DFT results

tantalum nitride TaN [P-62m, #189], Zr diffusion by exchange with a vacancy, substitutional on the Ta site, paired with V_Ta by RPBE on r2SCAN geometries (remark: not checked against measurements; may not be converged with the cell's size) -> solute-vacancy binding energy (positive if they attract) -0.17 eV
C on N's site with added H near the interface of Si3N4 on the polar faces of GaN, 3.9 Å deep in GaN, interface 1, Ga-face (0001) GaN/Si3N4 by HISS (remark: one site in one model; shallow levels aren't counted) -> stable charge across the gap of GaN 0.00 e
Co [P6_3/mmc, #194], (0001)[1-100] shear loading, all other σij = 0 by RPBE -> true shear stress (at 1.4% shear strain) 1.27 GPa, true shear stress (at 3.5% shear strain) 3.09 GPa, true shear stress (at 5.2% shear strain) 4.42 GPa, true shear stress (at 6.1% shear strain) 4.93 GPa, true shear stress (at 7% shear strain) 5.30 GPa, true shear stress (at 8.8% shear strain) 5.45 GPa
hydroxylated monoclinic HfO2(-111), with 2.3 terminal OH and 2.3 bridging OH per nm², one impact of a neutral 25 eV Ar atom, incident along the normal, aimed at a point 0.1 Å from the highest Hf atom, on a line that passes 1.78 Å from O 0.7 Å below the top and 0.10 Å from Hf 1.7 Å below the top, slab at 0 K, depths below the host's highest atom, negative above it by r2SCAN molecular dynamics (remark: the total energy wasn't well conserved; one trajectory, not a mean) -> kinetic energy of the slab (at 1.2 fs) 0.00 eV, kinetic energy of the slab (at 7.1 fs) 0.00 eV, kinetic energy of the slab (at 13 fs) 0.00 eV, kinetic energy of the slab (at 18.9 fs) 0.06 eV, kinetic energy of the slab (at 26.2 fs) 0.81 eV, kinetic energy of the slab (at 30.2 fs) 3.58 eV
H/Si(100)-(2×1) at 1 ML coverage (one H on each dimerized Si), band of the bend of CH bonded to two C and Ru (mixed with the C-C stretch of CH bonded to two C and Ru; the 3rd highest in wavenumber of 5 such; 3 modes per cell) at the reacting site after the step Si-H* + Ru(EtCp)(dmpd) → Si-Ru(EtCp)* + Hdmpd (dmpd = 2,4-dimethylpentadienyl), cell area 1.2 nm² by DFT (PBEsol) (remark: not checked against measurements; the product may have lower forms) -> infrared intensity (per cell, field normal to the surface) 17 km/mol
interstitial Ir in amorphous GeS2, q = +1, mean over supercells by PBEsol on r2SCAN geometries (remark: not checked against measurements; a learned potential made the glass; the guest binds to a flaw of the glass in some cells; a lower path may be missing) -> barrier to migrate 10 Å from its lowest site 2.93 eV
clean C54-TiSi2(001) slab, C atom (bonded to 3 H and C, and to Ti of the surface; one of 2 alike) of intact adsorbed Ti(OiPr)4, adsorbed at a surface density of 0.64 × 10¹⁴ per cm² by RPBE ΔSCF on r2SCAN+rVV10 geometries (remark: its lab check passed, but had no case like this; the thin slab distorts; the surface is metastable, as it has a lower form) -> core-level C 1s binding energy (from the Fermi level, calibrated to one measured line) 285.03 eV
amorphous InGaO_x (In/Ga = 3/1), In atom (bonded to 6 O; 2.55 Å from the defect) at interstitial H (charge -1; as a hydroxyl; nearest metals In at 2.5 Å, In at 2.5 Å, In at 2.8 Å, In at 3.0 Å and In at 3.3 Å) by r2SCAN meta-GGA (remark: such values missed their lab check, which had only other elements; a learned potential made the glass; it may ionize in a larger cell; metals trap two of the electrons, and in HSE06 such forms are almost never as stable as charge +1; includes a lasting rearrangement of the glass; the sign means little, as η is near 1) -> quadrupole coupling C_Q of ¹¹⁵In -191 MHz, field-gradient asymmetry η 0.95
initially clean Al(111) with 10.9 Cl atoms added per nm², recoil ejection of Cl from the surface, Cl recoil perpendicular to and away from the surface, outermost site, 1 Cl–Al surface bond, cell area 0.83 nm², 0 K by r2SCAN meta-GGA (remark: this method missed its lab check on differences between elements' cohesive energies) -> frozen-atom removal energy (to take neutral Cl far away with every atom frozen) 4.99 eV
non-crystalline In–Ga–Zn oxide with [In]:[Ga]:[Zn] = 2:3:1, O atom (bonded to 3 In; 3.62 Å from the defect) at interstitial H (charge -1; as a hydroxyl; nearest metals In at 2.6 Å, Ga at 2.8 Å, In at 2.9 Å, Ga at 3.0 Å and In at 3.1 Å) by LAK on r2SCAN geometries (remark: such values missed their lab check; a learned potential made the glass; metals trap two of the electrons, and in HSE06 such forms are almost never as stable as charge +1; includes a lasting rearrangement of the glass) -> quadrupole coupling C_Q of ¹⁷O 4.91 MHz
the reaction HI* → H* + I* on Si-terminated CoSi2(111) precovered with 7.2 I per nm², 1.12 nm² cell by optB88-vdW//rev-vdW-DF2 (remark: not checked against measurements) -> reaction energy (each species adsorbed separately) -0.57 eV
fluorine interstitial (F_i) in amorphous In-Zn oxide with In:Zn = 1:3 by HSE06 hybrid DFT (remark: a learned potential made the glass; not checked against measurements; a lower hop is often missed; one hop doesn't show how mobile it is) -> standard deviation over sites of the lowest single-hop barrier (charge -1, F moves to another place) 0.38 eV
amorphous InGaO_x (In/Ga = 1/5), In atom (neighbours O at 2.14, 2.16, 2.18, 2.18, 2.21 and 2.37 Å; nearest metal Ga at 2.97 Å; 3.99 Å from the defect) at an O vacancy (charge +2; the missing O was bonded to 3 Ga; nearest metals Ga at 1.4 Å, Ga at 2.2 Å, Ga at 2.4 Å, Ga at 3.4 Å and Ga at 3.5 Å) by r2SCAN ΔSCF (remark: not checked against measurements; a learned potential made the glass; the structure isn't a minimum in HSE06; includes a lasting rearrangement of the glass; without the cell's charged background, about 0.2 eV higher per unit of positive charge) -> core-level In 3d binding-energy shift (relative to its element's mean in the defect-free film) 0.10 eV
amorphous GeSe2, reaction Se-Se + H2S → Se-SH + H-Se of one molecule with one Se-Se bond, at one 2.35 Å bond picked as typical, with the attacked Se bonded to 1 Se and 1 Ge, and the leaving Se to 1 Se and 1 Ge at an angle of 94° to the bond, in the product by r2SCAN+rVV10 (remark: a learned potential made the glass) -> Bader charge of the attacked Se -0.09 e, Bader charge of the leaving Se -0.14 e, Bader charge of the molecule's S -0.10 e, Bader charge of the transferred H -0.03 e
wurtzite AlN [P63mc], Pd on Al's site, net spin 2 μB at charge +1 and 3 μB at charge 0 by HISS -> mass-weighted displacement ΔQ between the charge states (+1/0) 1.73 amu^½ Å, largest displacement of an atom between the charge states (+1/0) 0.21 Å
OH-terminated α-cristobalite SiO2(101), 4.9 single SiOH/nm², reaction O-Fe(C5H5)* + N2H4 → O-Fe(NHNH2)* + CpH (co-reactant's ligand exchange; following O-H* + FeCp2 → O-Fe(C5H5)* + CpH; the grafted Fe is bonded to one O and one OH of the surface), 1.63 nm² surface cell by transition-state theory on r2SCAN+rVV10 (remark: this method missed its lab check on barriers; a lower path may exist; the products lie above the transition state) -> log10 of the rate of crossing the barrier in s⁻¹ (from the gas at 1 Torr, per free site, 200 °C) -2.2, log10 of the rate of crossing the barrier in s⁻¹ (from the gas at 1 Torr, per free site, 300 °C) -1.7, log10 of the rate of crossing the barrier in s⁻¹ (from the gas at 1 Torr, per free site, 400 °C) -1.3, log10 of the rate constant of crossing the barrier in s⁻¹ (from the adsorbed state, 100 °C) -5.0, log10 of the rate constant of crossing the barrier in s⁻¹ (from the adsorbed state, 200 °C) -1.3, log10 of the rate constant of crossing the barrier in s⁻¹ (from the adsorbed state, 300 °C) 1.1
amorphous InGaZnO4, Zn atom (neighbours O at 1.89, 2.04, 2.07, 2.11 and 2.37 Å; nearest metal Zn at 2.93 Å; 2.5 Å from the defect) at interstitial H (charge +1; as a hydroxyl; nearest metals In at 2.5 Å, Zn at 2.5 Å, Zn at 2.5 Å, Ga at 2.8 Å and Zn at 3.1 Å) by r2SCAN meta-GGA (remark: such values missed their lab check; a learned potential made the glass) -> quadrupole coupling C_Q of ⁶⁷Zn -17.6 MHz, field-gradient asymmetry η 0.15
GaN(10-10) with all outermost Ga and N atoms singly capped by F and H respectively, etch step *Ga + *NH2 + HF(g) → *Ga-F + NH3(g) (HF turning NH2 into NH3; once the site has reacted with 1 HF), 0.99 nm² surface cell by r2SCAN+rVV10 (remark: the saddle covers only a later part of the step) -> Ga-F distance at the transition state (a bond that the reaction forms) 2.85 Å, N-H distance at the transition state (a bond that the reaction forms) 1.67 Å, F-H distance at the transition state (a bond that the reaction breaks) 0.97 Å, N-Ga distance at the transition state (a bond that the reaction breaks, shorter of two) 1.98 Å, N-Ga distance at the transition state (a bond that the reaction breaks, longer of two) 3.43 Å
LaF3(0001) slab, ligand transfer F* + HCl → Cl* + HF, which hands Cl to a top La atom (originally bonded to 9 F), 1.33 nm² surface cell by rev-vdW-DF2//r2SCAN+rVV10 (remark: not checked against measurements) -> energy of the most strongly bound state found (relative to the separated reactants) -0.83 eV, reaction energy (from the most strongly bound state found to the separated products) 0.72 eV
the reaction Mo(CH2CHCH2)Cp(CO)2* + O* → Mo(CH2CHCH2)Cp(CO)* + CO2* on Mo(321) precovered with 10.8 O per nm², 1.67 nm² cell by RPBE//rev-vdW-DF2 (remark: the barrier may be far too high, as the path may not begin at the reactant's lowest pose; the layer rearranges into a higher form than its reference, and a lower one may exist; the clean surface was searched harder than the layer; only an estimate, as no saddle converged; it binds differently on the clean surface; the clean surface's cell may differ in width) -> energy of the transition state less that on the clean surface, both relative to the gas 4.39 eV
isolated Al adatom on Pd(100) by DFT (PBEsol) -> energy change on exchange with a surface atom -0.139 eV
O on C's site with added H near the interface of nitrided SiO2 on the polar faces of 4H-SiC, interface 1, nitrided SiO2 against the Si face ((0001)) of 4H-SiC, 6.8 Å into the 4H-SiC by r2SCAN meta-GGA (remark: one site in one model; the passivant doesn't stay bonded at the defect; the same calculation in HSE06 missed its lab check) -> transition level above valence band of 4H-SiC (+1/0) 2.42 eV
Ge dangling bond backed by two Si and one Ge near the interface of SiO2 on relaxed Si0.25Ge0.75(001), 0.9 Å into the Si0.25Ge0.75 from interface 1, total charge 0, reaction: Ge-H → H in one of that atom's back bonds by r2SCAN meta-GGA (remark: one path at one site in one model; the products have a lower arrangement; only H's modes are counted, with one too many at the saddle; the same calculation in HSE06 missed its lab check) -> zero-point correction to the forward barrier (with hydrogen) -0.035 eV, zero-point correction to the forward barrier (with deuterium) -0.025 eV, zero-point correction to the reverse barrier (with hydrogen) 0.000 eV, zero-point correction to the reverse barrier (with deuterium) 0.000 eV, zero-point correction to the reaction energy (with hydrogen) -0.036 eV, zero-point correction to the reaction energy (with deuterium) -0.025 eV
rutile TiO2 with 4 Sb for Ti and 1 Ti vacancy in 16 formula units, lowest arrangement found, stress-free, space group C2/m by DD-PBE0 on r2SCAN+rVV10 geometries (remark: not checked against measurements; the rutile cell can't hold a distortion that may lower it) -> computed band gap 3.47 eV